rev-vdW-DF2 run on alpha-cristobalite SiO2 (101) surface carrying 4.9 × 10¹⁴ single silanols/cm², band of the torsion of OH bonded to Hf (one mode per cell) at the reacting site after the step Hf-O-H* + SiH3(NiPr2) → Hf-O-SiH3* + HNiPr2 (earlier: HfCl4 binds at O-H and loses Cl as HCl, then H2O replaces the grafted group's Cl with OH, releasing HCl (three times)), slab model with a cell area of 1.6 nm² (remark: not checked against measurements; the product may have lower forms; less sure, as it couples to atoms that were held) finished: surface-normal component of the infrared intensity per cell = 8.8 km/mol
PBEsol run on clean p(2×2)-reconstructed Si(100) surface with asymmetric dimers, band of the antisymmetric C-H stretch of CH3 bonded to C (mixed with the antisymmetric C-H stretch of CH3 bonded to N; 8 modes per cell) at the reacting site after the step Hf(NEtMe)4 → Hf(NEtMe)3* + NEtMe*, slab model with a cell area of 1.2 nm² (remark: not checked against measurements; the product may have lower forms; rough, from few k-points) finished: sum of the two in-plane components of the infrared intensity per cell = 200 km/mol